Computed values

the gas-phase abstraction Ta(CH3O)5 + CH3 → Ta(CH3O)4(HCHO) + CH4 by ωB97X-D3(BJ) -> partial atomic charge (Hirshfeld) on Ta in product 1 0.88 e, d(C–H) of the new bond in the second product 1.10 angstrom, second-product Mayer bond order for the newly created C–H bond 1.00, Hirshfeld atomic charge of C in the second reaction product -0.17 e